compound  space group  case  theory  remark  result  measured
r-BN  -  (0001) in-plane biaxial strain of +2%  PBEsol on HSE06 bands with spin–orbit coupling  -  μh (300 K, directional average) 121.0 cm²/Vs; ⟨μh⟩ in the strained plane (300 K) 168.2 cm²/Vs; component of the hole mobility tensor normal to the strained plane at 300 K 26.51 cm²/Vs  unstrained BN (cubic, F-43m): hole mobility = 500 cm²/(V s) (300 K)
In3GaAl2Sb6  Cm  -  AM05  doubtful: the gap is so narrow that the bands may be crossed or inverted  computed energy gap 0.05 eV  -
Zr8As3P  I4mm  -  LDA  doubtful: it includes the strain energy of another functional's geometry  energy of mixing ΔE_mix (reference states: Zr2As and Zr2P, both in space group P4/nmm) 3.849 meV per atom  -
MgBiS2I  C2/m  -  r2SCAN  -  minimum optical phonon frequency ω_min at the Γ point (imaginary modes negative) 29.73 cm⁻¹  -
Al4Se3SH4  P1  -  optB88-vdW  doubtful  CBM effective mass 0.74 m_0  -
HfNbGe2  Imm2  -  HSE03  -  average volume per atom 19.3 Å³/atom  -
Mo2SSe2Te  Pm  (001) in-plane biaxial strain of +1%  r2SCAN+D3(BJ)  -  energy relative to the unstrained structure 2.755 meV per atom; average in-plane stress (σxx + σyy)/2 (tensile > 0) 2.060 GPa  -
Cd3MnSe4  R3m  -  PET-OMat-S (machine-learned potential)  not the ground state  elastic tensor component C44 12.83 GPa; Poisson's ratio (Voigt–Reuss–Hill average) 0.352; isotropic aggregate VP 3.572 km s⁻¹; transverse sound velocity vt of the polycrystalline aggregate 1.708 km s⁻¹; θD^el 186.6 K  -